First-principles data

According to r²SCAN, BaHF [F-43m] has a calculated direct gap Eg,dir of 4.123 eV.